First-principles data

r²SCAN+D4 predicts that LaSiBr [P-3m1] has an interlayer sliding barrier of 0.86 meV/Å^2 and an energy barrier for interlayer sliding at the more resistant gap if two exist of 0.86 meV/Å^2.